Relaxed structures from a DFT study of an O vacancy near the interface of amorphous SiO2 on β-Ga2O3(-201)

They can include metastable forms and reference structures, such as a clean host or a free molecule. Learned potentials proposed many of the starting structures, and made any amorphous part.

A periodic cell (Ga120O311Si66, charge +1, net moment 1 μB), relaxed in HSE06:
497
Lattice="10.9108 10.5813 0 -10.2616 10.5813 0 0 0 27.0751" pbc="T T T"
Ga 2.236 15.16 0.075
Ga -6.58 6.797 0.341
Ga 4.078 6.868 0.325
Ga -2.323 11.128 0.334
Ga 8.297 11.256 0.336
Ga -0.348 2.961 0.682
Ga 1.732 4.801 0.701
O 0.671 16.192 0.82
O -0.857 1.202 0.913
O 3.479 5.207 0.866
O 5.79 7.233 0.935
O -2.609 9.367 0.899
O 8.013 9.487 0.877
O -0.555 11.494 0.929
O -4.88 7.183 0.956
O 1.735 13.613 0.957
O 3.718 15.78 1.007
O -1.642 6.583 1.081
O -1.459 17.372 1.091
O 1.394 3.085 1.171
O 2.436 10.91 1.18
O -8.199 11.006 1.212
Ga -4.286 8.836 1.31
O 0.161 8.831 1.284
Ga 6.358 8.898 1.315
Ga 0.045 13.156 1.324
O 0.505 19.581 1.274
O -7.694 8.028 1.363
O 3.01 8.031 1.402
O -3.382 12.201 1.358
O 7.259 12.285 1.405
O 4.459 12.993 1.443
O -4.339 4.514 1.492
O -5.516 10.125 1.486
O -6.177 13.006 1.483
O -1.248 14.404 1.475
O -4.001 15.108 1.459
O -1.554 3.924 1.602
O 5.124 10.161 1.552
O 0.794 5.995 1.703
Ga -2.907 13.798 2.218
Ga -5.739 14.708 2.227
Ga 4.83 14.701 2.235
Ga -1.284 19.088 2.236
Ga 0.076 0.176 2.322
Ga -3.174 3.289 2.325
Ga -1.634 8.397 2.261
Ga 0.379 10.513 2.35
Ga -5 11.803 2.32
Ga 5.658 11.842 2.316
Ga 2.814 12.686 2.283
Ga -3.72 16.739 2.336
Ga -4.08 6.125 2.381
Ga 1.457 7.555 2.426
Ga -7.121 9.667 2.385
Ga 3.501 9.653 2.41
Ga -7.811 12.722 2.428
Ga -0.672 16.002 2.419
Ga 1.716 18.296 2.481
Ga -0.93 5.486 2.579
O -3.467 7.992 2.981
O 7.186 8.065 2.986
O 0.884 12.262 3.028
O -1.152 9.979 3.317
O 9.488 10.051 3.284
O -0.089 17.836 3.258
O 0.767 1.569 3.353
O 2.966 3.717 3.422
O 5.057 5.717 3.394
O -0.6 7.279 3.439
O -8.905 9.406 3.356
O 1.646 9.354 3.351
O 3.683 11.355 3.449
O -4.498 13.475 3.435
O 3.264 14.187 3.407
O -2.311 15.981 3.419
O 5.333 16.261 3.431
O -2.683 5.326 3.476
O -6.795 11.363 3.458
O 6.078 13.471 3.462
O -6.136 8.548 3.633
O -3.961 10.679 3.612
O 6.66 10.73 3.639
O -1.776 12.845 3.587
O 0.434 14.954 3.562
O 2.552 17.045 3.586
O -2.065 2.291 3.657
O 4.507 8.575 3.674
O 0.112 4.406 3.757
O 2.298 6.564 3.792
Ga -0.388 2.721 4.236
Ga -6.662 6.887 4.209
Ga -4.48 9.05 4.245
Ga -2.296 11.177 4.161
Ga 8.328 11.212 4.183
Ga -0.137 13.322 4.235
Ga 2.133 15.35 4.186
Ga 1.822 4.849 4.255
Ga 4.02 6.91 4.27
Ga 6.16 9.094 4.252
Ga -0.298 17.902 5.211
Ga -2.836 5.226 5.32
Ga -0.681 7.328 5.303
Ga 1.529 9.416 5.269
Ga -9.05 9.479 5.26
Ga 3.704 11.532 5.293
Ga -6.858 11.554 5.309
Ga -4.675 13.684 5.251
Ga 5.899 13.657 5.273
Ga -2.498 15.834 5.273
O 3.209 9.845 5.843
O -7.366 9.869 5.837
O -2.969 14.147 5.811
O -0.774 16.226 5.785
O 1.38 18.355 5.752
O -3.323 3.546 5.867
O -1.147 5.656 5.905
O 1.006 7.769 5.858
O 8.751 8.496 5.94
O -5.168 12.009 5.857
O 5.39 11.981 5.86
O 0.038 0.068 6.028
O -4.026 6.421 6.033
O 6.576 6.424 6.012
O -1.88 8.52 6.011
O 0.362 10.646 5.993
O -2.388 11.316 6.033
O 1.977 15.496 6.038
O -0.512 2.829 6.097
O 1.669 4.929 6.113
O -6.791 7.022 6.051
O 3.838 7.039 6.108
O -4.602 9.168 6.066
O 6.017 9.17 6.074
O 8.201 11.297 6.052
O -8.016 12.741 6.098
O 2.543 12.728 6.07
O -0.186 13.416 6.057
O -5.825 14.846 6.085
O 4.741 14.829 6.08
Ga 9.376 10.044 7.026
Ga -1.22 10.055 7.028
Ga 0.681 1.589 7.11
Ga -2.306 2.47 7.096
Ga 2.886 3.685 7.125
Ga -0.102 4.56 7.13
Ga -5.56 5.796 7.074
Ga 5.043 5.803 7.1
Ga 2.066 6.671 7.099
Ga -3.411 7.934 7.097
Ga 7.202 7.931 7.076
Ga -6.369 8.824 7.113
Ga 4.223 8.806 7.125
Ga 6.402 10.947 7.121
Ga -4.189 10.963 7.126
Ga 1.007 12.149 7.097
Ga -1.995 13.063 7.077
Ga 3.198 14.254 7.102
Ga 0.232 15.153 7.09
Ga 2.397 17.263 7.052
O -1.109 1.235 8.097
O 3.264 5.424 8.125
O 0.514 6.101 8.127
O -5.182 7.559 8.072
O 5.44 7.554 8.084
O -7.934 8.224 8.06
O 2.664 8.214 8.097
O -3 9.7 8.07
O 7.616 9.672 8.059
O -5.753 10.38 8.101
O 4.843 10.36 8.108
O -0.782 11.829 8.075
O -3.509 12.488 8.148
O 1.404 13.916 8.138
O -1.331 14.57 8.116
O 3.567 16.005 8.092
O 0.841 16.696 8.061
O 1.084 3.331 8.171
O -1.665 3.968 8.17
O -0.189 8.969 8.235
O 7.068 12.464 8.155
O 0.15 19.537 8.216
O -4.512 4.732 8.308
O -2.361 6.831 8.292
O -8.571 11.081 8.323
O 2.015 11.071 8.314
O -4.165 15.313 8.307
O -2.006 17.402 8.253
O -6.35 13.209 8.38
O 4.225 13.198 8.363
Ga -0.671 7.299 8.828
Ga -0.33 17.877 8.819
Ga -2.839 5.166 8.911
Ga -9.086 9.405 8.856
Ga 1.497 9.397 8.862
Ga -2.496 15.753 8.904
Ga -6.898 11.544 8.977
Ga 3.691 11.531 8.966
Ga -4.677 13.669 8.973
Ga 5.9 13.658 8.96
Ga -1.239 1.335 9.943
Ga -5.328 7.669 9.945
Ga -3.165 9.818 9.949
Ga 7.435 9.807 9.941
Ga -0.914 11.914 9.931
Ga 3.125 5.522 9.985
Ga 5.271 7.662 9.952
Ga 1.278 14.003 10.029
Ga 3.445 16.105 9.957
Ga 0.945 3.428 10.052
O -5.774 5.965 10.449
O -3.605 8.088 10.386
O 7 8.075 10.377
O -1.436 10.239 10.383
O 9.158 10.234 10.383
O 4.821 5.961 10.464
O 0.413 1.769 10.581
O 2.628 3.876 10.615
O 0.743 12.346 10.555
O 2.958 14.456 10.589
O -0.769 7.309 10.679
O -6.409 8.916 10.669
O 4.19 8.904 10.684
O 1.312 9.412 10.691
O 2.349 17.348 10.747
O -0.436 17.884 10.668
O 1.635 19.991 10.684
O -2.932 5.201 10.783
O 2.031 6.765 10.775
O -4.285 10.949 10.815
O 6.313 10.932 10.815
O -7.119 11.727 10.788
O 3.472 11.72 10.777
O -4.63 13.829 10.824
O 5.947 13.82 10.816
O -2.59 15.785 10.771
O -0.235 4.575 10.942
O 0.099 15.155 10.915
O -1.941 12.866 11.258
O 8.64 12.862 11.271
Ga -2.623 7.04 11.607
Ga -0.37 9.168 11.603
Ga -2.29 17.616 11.605
Ga -0.041 19.75 11.604
Ga 0.49 6.182 11.693
Ga -7.891 8.364 11.734
Ga 2.703 8.36 11.746
Ga 0.821 16.761 11.681
Ga -4.534 15.504 11.814
Ga 6.051 15.507 11.794
Ga 4.669 10.442 11.95
Ga -5.926 10.452 11.948
Ga -8.777 11.282 11.909
Ga 1.814 11.276 11.896
Ga -1.826 4.138 11.996
Ga -3.841 12.422 11.972
Ga 6.751 12.413 11.965
Ga -6.729 13.38 12.025
Ga 3.867 13.375 12.004
Ga -1.488 14.717 11.975
O 8.638 8.648 12.438
O -1.955 8.655 12.439
O -4.233 6.478 12.615
O 6.365 6.476 12.621
O 10.699 10.747 12.632
O 0.115 10.752 12.621
O -7.651 9.999 12.673
O 2.94 10 12.673
O 4.188 4.42 12.838
O 0.687 7.855 12.833
O -5.504 12.169 12.772
O 5.087 12.162 12.763
O 4.516 14.997 12.821
O 1.018 18.44 12.829
O 1.921 2.304 12.928
O -1.629 5.954 12.941
Ga -1.14 11.99 12.929
Ga 9.447 11.989 12.94
O 2.249 12.887 12.906
O -1.292 16.53 12.933
O 1.418 5.153 13.013
O -6.939 7.277 12.996
O 3.653 7.28 13.023
O 1.747 15.733 12.998
O -4.893 9.37 13.169
O 5.699 9.364 13.178
O -3.282 14.266 13.168
O 7.312 14.261 13.179
O -0.897 3.099 13.347
O -2.781 11.323 13.333
O 7.808 11.317 13.342
O -0.569 13.682 13.331
Ga -3.118 9.512 13.527
Ga 7.476 9.507 13.527
Ga 3.086 5.684 13.603
Ga 3.416 16.261 13.588
Ga 0.842 3.539 13.741
Ga -5.21 7.637 13.716
Ga 5.388 7.633 13.734
Ga 1.171 14.119 13.726
Si -2.179 6.573 14.417
Si -1.844 17.151 14.411
O -3.205 7.847 14.51
O 7.394 7.846 14.513
Si 0.553 7.874 14.466
Si 0.886 18.458 14.464
Si -3.586 3.859 14.835
Si -3.268 14.446 14.825
O -0.817 7.224 15.04
O 0.866 9.369 14.952
O 1.988 17.425 15.049
O -0.482 17.799 15.034
O 1.193 19.949 14.967
O 1.655 6.843 15.057
O -2.781 5.249 15.161
O -2.453 15.829 15.151
O 4.868 7.242 15.431
O -5.757 7.253 15.405
O 1.091 14.76 15.437
O 0.77 4.176 15.453
O -2.605 13.129 15.521
O 7.991 13.127 15.54
O -4.752 14.567 15.497
O 5.839 14.559 15.505
O -0.981 10.994 15.616
O 9.61 10.988 15.648
O 3.483 15.736 15.649
O 3.157 5.166 15.675
Si 1.844 16.065 15.948
Si 1.514 5.486 15.963
Si -10.075 10.439 16.119
Si 0.504 10.445 16.095
O -9.073 11.711 16.306
O 1.507 11.715 16.277
Si 4.206 4.109 16.423
Si -2.137 11.858 16.397
Si 8.461 11.862 16.428
O -6.993 13.383 16.436
O 3.587 13.375 16.419
Si 4.523 14.683 16.414
Si -5.712 8.033 16.772
Si 4.907 8.027 16.796
O -6.66 9.37 16.857
O 3.939 9.35 16.866
O -3.369 10.932 16.909
O 7.228 10.946 16.955
O -4.183 8.482 17.134
O 6.429 8.495 17.17
Si -8.103 12.582 17.298
Si 2.477 12.575 17.279
O 0.941 5.928 17.377
O 0.523 9.577 17.443
O 1.289 16.501 17.372
O 0.861 20.145 17.466
O -1.63 1.746 17.729
O -1.327 12.324 17.701
O 4.542 4.583 17.943
O 4.825 15.166 17.937
O -6.295 7.145 18.014
O 4.331 7.139 18.044
Si -3.807 9.782 18.004
Si 6.781 9.799 18.048
O -2.448 4.139 18.24
O -7.19 11.643 18.214
O 3.387 11.632 18.193
O -2.089 14.74 18.242
O 1.337 2.951 18.326
Si -6.743 10.114 18.304
Si 3.834 10.106 18.304
O 1.652 13.516 18.31
Si -5.694 5.905 18.837
Si 4.944 5.894 18.849
Si 0.2 6.27 18.776
O -1.419 6.419 18.762
O -5.189 10.121 18.835
Si 0.56 16.839 18.777
O -1.057 17.018 18.773
Si -2.075 2.725 18.912
O -4.091 6.104 18.857
Si 1.007 9.218 18.942
O 5.381 10.127 18.853
Si -1.755 13.306 18.886
O -3.717 16.687 18.878
O -2.567 9.49 19.012
Si 1.357 19.779 18.96
O 8.002 9.525 19.088
Si -2.66 5.456 19.155
O -7.972 9.468 19.165
O 2.592 9.466 19.151
Si -2.286 16.045 19.177
O 0.784 7.664 19.284
O 1.164 18.22 19.299
O -3.123 12.781 19.58
O 7.475 12.758 19.606
Si 0.696 3.451 19.735
Si 1.006 14.002 19.721
O 0.93 15.614 19.746
O 0.598 5.061 19.755
O -0.035 10.085 19.847
O -0.794 2.828 19.891
O -0.482 13.381 19.87
O 0.31 20.623 19.879
Si -1.577 9.755 20.274
Si 9.027 9.771 20.327
O 4.398 5.864 20.375
O 4.644 16.48 20.355
O -2.66 4.963 20.695
O -2.26 15.558 20.723
O 1.554 3.066 21.028
O 1.818 13.594 21.03
O -2.205 10.957 21.127
Si -3.289 12.132 21.062
Si 7.318 12.12 21.095
O 8.488 11.024 21.175
O -4.795 11.572 21.244
O -1.448 8.512 21.307
O 5.869 11.44 21.307
O -1.157 19.12 21.384
O 3.378 10.232 21.73
O -7.295 10.339 21.756
Si 4.516 5.537 21.975
Si 4.724 16.168 21.964
Si -3.28 4.344 22.061
O -2.811 13.269 22.105
O 7.664 13.308 22.128
Si -2.859 14.885 22.075
Si 4.514 11.349 22.186
Si -6.091 11.395 22.195
O 3.914 12.828 22.227
O -4.436 15.2 22.179
O 6.072 15.309 22.187
Si 2.708 13.873 22.341
Si 2.39 3.362 22.374
O 3.128 4.798 22.383
O -6.703 12.855 22.407
O 3.382 15.339 22.353
O 0.928 8.733 22.538
O 1.195 19.414 22.614
Si -0.722 8.614 22.759
Si 2.218 9.715 22.811
Si -0.445 19.225 22.843
Si -8.433 9.828 22.858
O 4.757 6.782 22.986
O -6.09 6.856 22.98
O -2.344 4.916 23.233
O 1.569 11.104 23.277
O -1.942 15.451 23.276
O -9.068 11.211 23.368
O -1.254 9.964 23.492
O -1.257 7.322 23.582
O 9.244 9.975 23.586
O -5.529 10.921 23.629
O 1.417 3.185 23.684
O 4.933 11.01 23.709
O 1.804 13.627 23.69
O -0.924 17.898 23.655
O 3.124 9.099 23.999
O -7.517 9.218 24.034
Si -2.338 6.238 24.158
O -3.867 6.696 24.267
Si -1.854 16.706 24.286
Si 0.862 1.827 24.37
Si 1.3 12.238 24.369
Si -5.409 7.129 24.464
Si 5.366 7.096 24.482
O -0.737 1.736 24.608
Si 4.463 9.788 24.633
O -3.379 17.109 24.603
O 5.629 8.695 24.656
Si -6.182 9.9 24.676
O -0.267 12.108 24.74
O -5.177 8.689 24.915
Si -1.233 10.79 24.878
Si 9.269 10.969 24.855
O -1.915 5.835 25.648
O 4.321 6.661 25.617
O -2.564 11.29 25.615
O 7.948 11.438 25.624
O 4.577 17.097 25.628
O 2.114 11.941 25.747
O -1.172 16.208 25.696
O 1.541 1.577 25.843
O -0.697 9.657 25.934
O 9.949 10.034 26.01
O -6.545 10.7 26.042
O 4.12 10.319 26.126
O 0.393 18.123 26.223
O 0.228 7.207 26.322
O 1.782 9.346 26.321
O -8.765 9.521 26.31
Si 2.627 10.686 26.635
Si -8.023 10.922 26.647
O 0.084 4.645 26.73
Si 0.357 8.758 26.702
Si 0.693 19.61 26.696
Si -0.832 6.055 26.796
Si -0.447 16.941 26.932

A periodic cell (Ga120O311Si66), relaxed in HSE06:
497
Lattice="10.9108 10.5813 0 -10.2616 10.5813 0 0 0 27.0751" pbc="T T T"
Ga 4.061 6.87 0.334
Ga -2.311 11.149 0.332
Ga 8.306 11.266 0.338
Ga 4.358 17.31 0.317
Ga -0.346 2.95 0.71
Ga 1.729 4.799 0.712
O -0.853 1.199 0.939
O 3.475 5.204 0.868
O -4.86 7.179 0.947
O 5.768 7.247 0.928
O -2.612 9.387 0.896
O 7.999 9.511 0.891
O -0.551 11.54 0.925
O 1.775 13.668 0.993
O 3.775 15.726 0.972
O -1.638 6.591 1.081
O 0.675 16.572 1.116
O -1.604 17.431 1.098
O 1.397 3.084 1.182
O 2.425 10.9 1.173
O -8.2 11 1.2
O -7.681 7.99 1.302
Ga -4.291 8.839 1.289
O 0.159 8.847 1.284
Ga 6.349 8.905 1.307
Ga 0.093 13.211 1.276
O 0.479 19.584 1.262
O 2.993 8.034 1.404
O -3.377 12.217 1.355
O 7.263 12.288 1.409
O 4.47 12.987 1.444
O -3.993 15.109 1.444
O -4.315 4.521 1.501
O -5.531 10.116 1.485
O -6.177 13.007 1.476
O -1.206 14.457 1.477
O -1.548 3.927 1.614
O 5.116 10.164 1.561
O 0.792 5.998 1.71
Ga -2.881 13.819 2.209
Ga -5.727 14.706 2.227
Ga 4.824 14.721 2.196
Ga 0.094 0.123 2.347
Ga -3.174 3.288 2.33
Ga -1.638 8.414 2.261
Ga 0.378 10.545 2.342
Ga -5.006 11.798 2.307
Ga 5.657 11.849 2.318
Ga 2.811 12.732 2.278
Ga -3.7 16.749 2.303
Ga 1.659 18.085 2.25
Ga -1.318 19.09 2.267
Ga -4.084 6.134 2.387
Ga 1.444 7.563 2.437
Ga -7.162 9.611 2.352
Ga 3.485 9.668 2.409
Ga -7.806 12.708 2.429
Ga -0.659 16.035 2.495
Ga -0.932 5.492 2.582
O -3.466 8.008 2.978
O 7.146 8.078 2.999
O 0.886 12.255 3.055
O -8.926 9.343 3.293
O -1.159 9.997 3.307
O 9.473 10.054 3.3
O -0.179 17.853 3.313
O 0.769 1.552 3.357
O 2.971 3.71 3.425
O 5.062 5.729 3.372
O -0.594 7.294 3.438
O 1.634 9.357 3.353
O -6.804 11.351 3.447
O 3.667 11.363 3.444
O -4.503 13.484 3.428
O -2.333 15.957 3.428
O 5.34 16.271 3.447
O -2.674 5.351 3.485
O 6.093 13.471 3.463
O 3.301 14.177 3.454
O -6.153 8.546 3.622
O -3.975 10.691 3.609
O -1.791 12.863 3.591
O 0.425 14.954 3.62
O 2.515 17.041 3.567
O -2.069 2.301 3.669
O 4.473 8.59 3.688
O 6.643 10.743 3.653
O 0.113 4.404 3.761
O 2.293 6.562 3.796
Ga -2.309 11.19 4.147
Ga -0.383 2.712 4.227
Ga 1.825 4.843 4.25
Ga -4.499 9.055 4.225
Ga 8.317 11.221 4.179
Ga -0.139 13.309 4.234
Ga 2.141 15.34 4.178
Ga 4.212 17.469 4.178
Ga 4.02 6.908 4.258
Ga 6.131 9.107 4.251
Ga -9.059 9.448 5.184
Ga -4.686 13.68 5.24
Ga -0.313 17.905 5.219
Ga -2.836 5.224 5.32
Ga -0.68 7.326 5.3
Ga 1.527 9.421 5.262
Ga -6.869 11.541 5.289
Ga 3.694 11.544 5.281
Ga 5.891 13.662 5.261
Ga -2.511 15.829 5.278
O -7.39 9.861 5.821
O -2.988 14.146 5.826
O -0.798 16.232 5.816
O 1.364 18.354 5.771
O -3.331 3.55 5.875
O -1.146 5.656 5.911
O 1.004 7.773 5.862
O 3.198 9.86 5.854
O -5.183 12.008 5.854
O 5.377 11.991 5.869
O 0.044 0.044 6.011
O -4.022 6.417 6.042
O 6.569 6.422 6.024
O -6.801 7.022 6.035
O -1.879 8.516 6.015
O 8.738 8.495 5.968
O 0.357 10.642 6.001
O -2.397 11.313 6.027
O 1.974 15.496 6.043
O -0.51 2.822 6.093
O 1.668 4.926 6.112
O 3.835 7.039 6.103
O -4.609 9.167 6.052
O 6.003 9.174 6.078
O 8.195 11.299 6.054
O -8.017 12.734 6.095
O 2.536 12.728 6.082
O -0.201 13.408 6.064
O -5.83 14.844 6.086
O 4.741 14.827 6.09
Ga 9.379 10.038 7.013
Ga -1.224 10.053 7.02
Ga 2.386 17.261 7.041
Ga 0.681 1.568 7.085
Ga -2.309 2.465 7.087
Ga 2.882 3.679 7.118
Ga -0.099 4.553 7.125
Ga -5.566 5.799 7.061
Ga 5.038 5.803 7.097
Ga 2.066 6.671 7.091
Ga -3.417 7.934 7.087
Ga 7.195 7.933 7.08
Ga -6.384 8.818 7.088
Ga 4.219 8.811 7.119
Ga -4.198 10.959 7.111
Ga 6.395 10.95 7.119
Ga 0.999 12.149 7.095
Ga -2.001 13.06 7.073
Ga 3.191 14.258 7.097
Ga 0.224 15.151 7.087
O -1.108 1.228 8.087
O 3.263 5.424 8.124
O 0.516 6.098 8.128
O -5.188 7.561 8.061
O 5.433 7.557 8.087
O -7.932 8.215 8.066
O 2.662 8.213 8.099
O -3.009 9.696 8.064
O 7.603 9.677 8.065
O -5.763 10.373 8.088
O 4.837 10.362 8.116
O -0.793 11.822 8.077
O -3.516 12.478 8.149
O 1.394 13.915 8.143
O -1.338 14.561 8.129
O 3.563 16.009 8.09
O 0.837 16.689 8.073
O 1.085 3.328 8.167
O -1.665 3.962 8.17
O -0.197 8.971 8.241
O 7.067 12.465 8.161
O 0.138 19.54 8.23
O -4.52 4.738 8.315
O -2.366 6.833 8.296
O -8.58 11.08 8.324
O 2.003 11.075 8.325
O -4.176 15.314 8.318
O -2.021 17.405 8.273
O -6.357 13.208 8.383
O 4.215 13.205 8.371
Ga -0.673 7.295 8.819
Ga -9.089 9.398 8.844
Ga -0.336 17.874 8.816
Ga -2.841 5.163 8.901
Ga 1.492 9.396 8.858
Ga -2.502 15.748 8.904
Ga -6.904 11.539 8.965
Ga 3.684 11.535 8.962
Ga -4.682 13.664 8.968
Ga 5.896 13.661 8.952
Ga -1.239 1.335 9.929
Ga -5.333 7.673 9.928
Ga -3.169 9.816 9.938
Ga 7.428 9.813 9.938
Ga -0.919 11.914 9.926
Ga 3.438 16.108 9.947
Ga 0.946 3.426 10.041
Ga 3.125 5.523 9.978
Ga 5.269 7.667 9.95
Ga 1.27 14.006 10.026
O -3.612 8.089 10.388
O 6.992 8.084 10.392
O -1.444 10.243 10.39
O 9.15 10.242 10.395
O -5.784 5.974 10.45
O 4.817 5.968 10.473
O 0.408 1.772 10.583
O 2.626 3.879 10.616
O 0.732 12.351 10.564
O 2.948 14.462 10.594
O -0.768 7.308 10.676
O -6.408 8.915 10.67
O 4.19 8.905 10.693
O 1.312 9.412 10.691
O -0.439 17.885 10.67
O 1.635 19.992 10.68
O -2.934 5.2 10.779
O 2.036 6.764 10.783
O -4.286 10.944 10.814
O 6.311 10.932 10.828
O -7.118 11.725 10.781
O 3.468 11.722 10.778
O -4.636 13.826 10.825
O 5.942 13.821 10.815
O -2.598 15.784 10.778
O 2.348 17.347 10.755
O -0.232 4.574 10.938
O 0.093 15.155 10.922
O -1.947 12.866 11.26
O 8.641 12.864 11.264
Ga -2.624 7.037 11.599
Ga -0.371 9.166 11.598
Ga -2.291 17.618 11.606
Ga -0.041 19.75 11.599
Ga 0.489 6.181 11.687
Ga -7.892 8.364 11.731
Ga 2.703 8.361 11.749
Ga 0.816 16.763 11.682
Ga -4.531 15.507 11.81
Ga 6.046 15.511 11.78
Ga -5.925 10.448 11.942
Ga -8.775 11.278 11.899
Ga 1.813 11.275 11.892
Ga -1.824 4.135 11.987
Ga 4.669 10.442 11.953
Ga -3.842 12.418 11.968
Ga 6.748 12.419 11.97
Ga -6.725 13.377 12.014
Ga 3.865 13.374 11.995
Ga -1.492 14.718 11.98
O -1.952 8.648 12.439
O 8.643 8.646 12.445
O -4.23 6.47 12.618
O 6.366 6.474 12.632
O 0.114 10.747 12.624
O 10.704 10.743 12.634
O -7.649 9.998 12.671
O 2.938 10.001 12.677
O 4.191 4.416 12.838
O 0.689 7.851 12.832
O -5.504 12.165 12.77
O 5.084 12.164 12.766
O 4.518 14.995 12.819
O 1.021 18.441 12.832
O 1.926 2.3 12.923
O -1.627 5.95 12.935
Ga -1.14 11.988 12.918
Ga 9.45 11.988 12.919
O 2.25 12.886 12.906
O -1.291 16.532 12.937
O 1.417 5.151 13.012
O -6.939 7.279 13.001
O 3.655 7.286 13.038
O 1.742 15.734 13.001
O -4.892 9.367 13.171
O 5.697 9.366 13.191
O 7.319 14.247 13.18
O -3.276 14.266 13.176
O -0.894 3.097 13.342
O -2.779 11.32 13.336
O 7.814 11.32 13.345
O -0.571 13.679 13.333
Ga -3.116 9.508 13.521
Ga 7.477 9.51 13.523
Ga 3.087 5.681 13.588
Ga 3.415 16.258 13.575
Ga 0.845 3.534 13.734
Ga -5.208 7.634 13.715
Ga 5.392 7.632 13.745
Ga 1.171 14.116 13.722
Si -2.176 6.568 14.411
Si -1.841 17.156 14.413
O -3.2 7.842 14.509
O 7.398 7.849 14.518
Si 0.556 7.865 14.464
Si 0.891 18.458 14.466
Si -3.575 3.85 14.834
Si -3.258 14.449 14.83
O -0.814 7.214 15.038
O 0.864 9.36 14.955
O -0.479 17.803 15.037
O 1.206 19.946 14.976
O 1.66 6.835 15.056
O 1.99 17.422 15.053
O -2.772 5.241 15.158
O -2.444 15.832 15.157
O 4.888 7.235 15.449
O -5.746 7.258 15.41
O 1.099 14.753 15.436
O 0.787 4.166 15.45
O -2.595 13.134 15.533
O -4.741 14.57 15.505
O 5.849 14.557 15.502
O -0.974 10.995 15.628
O 8 13.122 15.552
O 3.169 5.168 15.694
O 9.624 10.98 15.662
O 3.489 15.735 15.651
Si 1.849 16.06 15.948
Si 1.526 5.479 15.963
Si -10.06 10.434 16.129
Si 0.512 10.442 16.092
O -9.057 11.707 16.317
O 1.523 11.708 16.26
Si 4.221 4.113 16.437
Si -2.126 11.864 16.41
Si 8.478 11.859 16.439
O -6.974 13.382 16.449
O 3.605 13.367 16.405
Si 4.533 14.681 16.407
Si -5.696 8.036 16.777
Si 4.931 8.017 16.815
O 3.956 9.334 16.882
O -6.644 9.373 16.868
O -3.357 10.94 16.927
O 7.247 10.944 16.977
O -4.168 8.488 17.142
O 6.451 8.492 17.19
Si -8.087 12.582 17.306
Si 2.493 12.567 17.261
O 0.945 5.924 17.374
O 0.542 9.585 17.448
O 1.287 16.492 17.371
O 0.881 20.141 17.477
O -1.606 1.745 17.735
O -1.312 12.33 17.713
O 4.835 15.161 17.931
O 4.569 4.58 17.957
O -6.278 7.143 18.017
Si -3.793 9.785 18.015
O 4.367 7.131 18.071
Si 6.799 9.796 18.067
O -2.42 4.133 18.248
O -7.177 11.643 18.226
O 3.4 11.626 18.18
O 1.355 2.956 18.33
Si -6.728 10.115 18.315
Si 3.849 10.103 18.312
O 1.665 13.511 18.286
O -2.047 14.744 18.29
Si -5.678 5.897 18.833
O -4.074 6.092 18.846
Si 0.211 6.273 18.773
O -1.409 6.423 18.761
O -5.175 10.122 18.848
Si 0.583 16.829 18.789
O -1.032 17.023 18.819
Si -2.048 2.72 18.921
Si 4.975 5.883 18.876
Si 1.021 9.222 18.947
O 5.395 10.129 18.863
Si -1.723 13.3 18.913
O -3.686 16.673 18.924
O -2.554 9.489 19.024
Si 1.378 19.767 18.97
O 8.014 9.518 19.113
Si -2.643 5.453 19.157
O -7.953 9.466 19.176
O 2.605 9.469 19.163
Si -2.251 16.042 19.234
O 0.798 7.666 19.278
O 1.205 18.205 19.302
O -3.09 12.783 19.611
O 7.503 12.75 19.615
Si 0.717 3.458 19.74
Si 1.045 13.987 19.712
O 0.96 15.598 19.747
O 0.607 5.067 19.755
O -0.023 10.087 19.85
O -0.768 2.825 19.901
O -0.439 13.359 19.887
O 0.327 20.597 19.894
Si -1.562 9.75 20.286
O 4.429 5.848 20.402
Si 9.045 9.754 20.352
O 4.669 16.468 20.351
O -2.641 4.964 20.697
O -2.214 15.559 20.782
O 1.583 3.087 21.029
O 1.895 13.572 20.991
O -2.191 10.945 21.147
Si -3.266 12.131 21.091
Si 7.35 12.115 21.106
O 8.524 11.023 21.188
O -1.419 8.502 21.309
O 5.906 11.428 21.318
O -4.775 11.576 21.262
O -1.149 19.107 21.412
O 3.414 10.229 21.733
O -7.286 10.337 21.763
Si 4.557 5.527 22.005
Si 4.751 16.164 21.964
Si -3.254 4.343 22.068
O -2.773 13.259 22.138
O 7.694 13.306 22.133
Si -2.817 14.878 22.134
Si 4.551 11.339 22.2
Si -6.081 11.393 22.203
O 3.961 12.821 22.246
O -4.4 15.181 22.209
O 6.098 15.303 22.191
Si 2.746 13.86 22.329
O 3.411 15.331 22.346
Si 2.411 3.369 22.384
O 3.162 4.799 22.411
O -6.689 12.855 22.406
O 0.967 8.724 22.52
O 1.195 19.414 22.638
Si -0.679 8.603 22.756
Si 2.255 9.704 22.811
Si -8.426 9.824 22.869
Si -0.445 19.209 22.879
O 4.814 6.771 23.011
O -6.054 6.864 22.959
O -2.31 4.908 23.235
O 1.597 11.083 23.284
O -9.051 11.213 23.373
O -1.918 15.431 23.355
O -1.221 9.945 23.496
O -1.184 7.297 23.571
O 9.234 9.965 23.606
O -5.525 10.924 23.638
O 1.808 13.604 23.644
O 1.427 3.189 23.682
O 4.97 10.987 23.718
O -0.916 17.88 23.691
O 3.161 9.077 23.991
O -7.504 9.206 24.033
Si -2.293 6.242 24.146
O -3.806 6.749 24.199
Si 0.863 1.832 24.367
Si -5.357 7.136 24.441
Si 1.318 12.233 24.36
Si -1.814 16.685 24.377
Si 5.401 7.08 24.52
O -0.74 1.75 24.571
Si 4.489 9.77 24.645
O 5.659 8.681 24.688
Si -6.175 9.894 24.681
O -0.25 12.098 24.724
O -3.348 17.088 24.674
O -5.156 8.695 24.909
Si -1.217 10.784 24.877
Si 9.256 10.995 24.85
O -1.907 5.847 25.647
O -6.238 6.482 25.602
O 4.323 6.653 25.625
O -2.549 11.294 25.605
O 7.942 11.477 25.622
O 2.131 11.937 25.739
O 1.534 1.587 25.841
O -1.131 16.211 25.8
O -0.695 9.657 25.942
O 9.938 10.094 26.022
O -6.554 10.698 26.038
O 4.125 10.308 26.129
O 0.322 18.172 26.214
O 0.237 7.207 26.329
O 1.784 9.343 26.3
O -8.789 9.535 26.288
Si 2.63 10.68 26.634
Si -8.033 10.923 26.641
O 0.083 4.643 26.74
Si 0.363 8.758 26.706
Ga 2.447 15.007 26.714
Si 0.666 19.644 26.693
Si -0.826 6.057 26.803
Si -0.467 17.028 27.041
